{"compound": "trirutile-type lithium hexafluorotitanate", "method": "HSE06", "computed Eg (direct) [eV]": 6.692}
{"compound": "tetragonal Cs2F5KOZr", "space_group": "I4mm", "method": "HSE06", "computed Eg (direct) [eV]": 6.630, "Voigt–Reuss–Hill shear modulus [GPa]": 16.62, "polycrystalline Young's modulus (Hill) [GPa]": 42.53, "elastic stiffness constant C11 [GPa]": 51.62, "elastic stiffness constant C12 [GPa]": 27.86, "elastic stiffness constant C13 [GPa]": 17.85}
{"compound": "Ca3GeSe4", "space_group": "P4/mmm", "system": "on the lattice of Ca3SnSe4", "method": "sX-LDA", "computed Eg (direct) [eV]": 1.332}
{"compound": "triclinic C12H10N2Te2", "space_group": "P1", "system": "P = 3 GPa", "method": "MN15-L", "computed Eg (direct) [eV]": 1.770}
{"compound": "monoclinic As2Ba3In2P2", "space_group": "Cm", "system": "+0.75% (001) biaxial strain", "method": "evGW@r2SCAN", "computed Eg (direct) [eV]": 1.124}
{"compound": "trigonal Cd2PbTe3", "space_group": "P3m1", "method": "HSE06", "computed Eg (direct) [eV]": 1.637}
{"compound": "Be2HgZnSeTe3", "space_group": "Pmm2", "method": "B1WC", "computed Eg (direct) [eV]": 2.081}
{"compound": "Cs2BaF4", "space_group": "I4/mmm", "system": "on the lattice of Cs2SrF4", "method": "HSE06", "computed Eg (direct) [eV]": 7.272}
{"compound": "BF2", "space_group": "P21/c", "method": "LDA", "computed Eg (direct) [eV]": 4.634}
{"compound": "ScAl6BP8", "space_group": "P3m1", "method": "WC", "computed Eg (direct) [eV]": 0.772}
{"compound": "monoclinic Ca4O5S3Sn2", "space_group": "Pm", "system": "+1% (001) biaxial strain", "method": "PBEsol", "computed Eg (direct) [eV]": 0.770}
{"compound": "monoclinic Ag3P11", "space_group": "Cm", "system": "biaxially strained by +2% in the (100) plane, cell otherwise fixed", "method": "HSE06", "computed Eg (direct) [eV]": 1.922, "median photon energy of the optical transitions [eV]": 4.803}
{"compound": "LaVO4", "space_group": "I41/a", "method": "r2SCAN", "computed Eg (direct) [eV]": 3.548}
{"compound": "orthorhombic Al4AsGaSb4", "space_group": "Imm2", "system": "P = 3 GPa", "method": "HSE06", "computed Eg (direct) [eV]": 1.422}
{"compound": "trigonal Al6SSe5", "space_group": "P3m1", "system": "+1.5% (0001) biaxial strain", "method": "DD-PBE0", "computed Eg (direct) [eV]": 2.835}
{"compound": "tetragonal HfRb4Te4", "space_group": "I-42m", "method": "LC-ωPBE", "computed Eg (direct) [eV]": 7.344}
{"compound": "rhombohedral Br2Pb2Se", "space_group": "R-3m", "system": "-3.6% [1-100] uniaxial strain, lateral dimensions fixed", "method": "LDA", "computed Eg (direct) [eV]": 1.338}
{"compound": "monoclinic HgMg4SeTe4", "space_group": "Cm", "system": "P = 4.5 GPa", "method": "r2SCAN", "computed Eg (direct) [eV]": 2.062}
{"compound": "87R-SiC", "space_group": "R3m", "lab value": "SiC (3C, F-43m): smallest direct gap = 6.0 eV (298 K)", "method": "GFN1-xTB (tight binding)", "computed Eg (direct) [eV]": 3.002}
{"compound": "tetragonal BePb3S4", "space_group": "P4/mmm", "method": "MS-B86bl", "computed Eg (direct) [eV]": 0.463}
{"compound": "trigonal Al2Mg2Te5", "space_group": "P-3m1", "method": "HSE12s", "computed Eg (direct) [eV]": 1.546}
{"compound": "tetragonal Br5ClCs2Ti", "space_group": "I4mm", "method": "HSE06", "computed Eg (direct) [eV]": 2.838}
{"compound": "monoclinic Ba2Se6SrW", "space_group": "C2/m", "method": "GW (G0W0@r2SCAN)", "remark": "doubtful", "computed Eg (direct) [eV]": 0.720}
{"compound": "rhombohedral FLuS", "space_group": "R-3m", "system": "sheared by +1.12% between the [0001] and [11-20] axes", "method": "DD-PBE0", "computed Eg (direct) [eV]": 4.781}
{"compound": "trigonal MgS4Se2Zn5", "space_group": "P3m1", "system": "P = 1 GPa", "method": "HSE06", "computed Eg (direct) [eV]": 2.767, "hole effective mass (harmonic mean over directions) [m0]": 0.461}
{"compound": "orthorhombic CaO4SrTi", "space_group": "Cmcm", "method": "PBEsol", "computed Eg (direct) [eV]": 1.936}
{"compound": "rhombohedral MgPb4S2Se3", "space_group": "R3m", "method": "TPSS", "computed Eg (direct) [eV]": 1.404}
{"compound": "rhombohedral SeTe2", "space_group": "R3m", "system": "-2.4% (0001) biaxial strain", "method": "GW (G0W0@r2SCAN)", "computed Eg (direct) [eV]": 1.069}
{"compound": "tetragonal C8H32N4O16P4", "space_group": "I-4", "system": "P = 1 GPa", "method": "HSE06+D3(BJ)", "computed Eg (direct) [eV]": 7.577}
{"compound": "orthorhombic N2TeZr2", "space_group": "Immm", "system": "+1% (001) biaxial strain", "method": "HSE06", "computed Eg (direct) [eV]": 1.274, "median photon energy of the optical transitions [eV]": 5.244, "strain energy [meV/atom]": 2.946, "average in-plane stress (σxx + σyy)/2 (tensile > 0) [GPa]": 2.546}
{"compound": "monoclinic C13H10N4Se5", "space_group": "C2", "method": "HSE06+D3(BJ)", "computed Eg (direct) [eV]": 1.409, "hole effective mass (harmonic mean over directions) [m0]": 1.206}
{"compound": "RbAsCl4", "space_group": "C2", "method": "PBEsol", "computed Eg (direct) [eV]": 3.075}